DFT results

Task: estimate the DFT (LDA) result for Ge2C in Imma.
Answer: atomic volume 15 Å^3/atom

Task: estimate the DFT-PBEsol result for Sc2AlInN4 in Pmm2, #25 (-1.6% biaxial strain in the (001) plane).
Answer: atomic volume 11 Å^3/atom

Task: estimate the DFT-PBE result for Ca2ZrTiO6 in P4/mmm, #123.
Answer: atomic volume 13 Å^3/atom

Q: What does DFT-PBEsol give for Sc4CN3 in Pm-3m, #221?
A: The atomic volume is 11 Å^3/atom.

Q: What does r²SCAN+D3(BJ)-ATM give for CdSn2O3 in C2/m, #12 (-1.2% uniaxial strain along [010])?
A: The atomic volume is 17 Å^3/atom.

Q: What does DFT-PBEsol give for KLaHfTiO6 in Pmm2, #25 (+2.4% biaxial strain in the (100) plane)?
A: The atomic volume is 13 Å^3/atom.

Q: What does DFT-r2SCAN give for HfZrTi2O8 in I-4m2, #119?
A: The atomic volume is 12 Å^3/atom.

Task: estimate the MACE-MPA-0 (machine-learned potential) result for Mn3Fe3O8 in R-3m, #166 (remark: not the ground state).
Answer: atomic volume 12 Å^3/atom

Task: estimate the DFT-PBE result for AgCu2Al in R-3m.
Answer: atomic volume 14 Å^3/atom

Q: What does DFT-PBE give for BaSrTiRuO6 in P4mm, #99?
A: The atomic volume is 13 Å^3/atom.

Q: What does GFN1-xTB (tight binding) give for GaAlP2 in Cm, #8?
A: The atomic volume is 22 Å^3/atom.

Q: What does BLYP give for TiSiO4 in F-43m, #216?
A: The atomic volume is 21 Å^3/atom.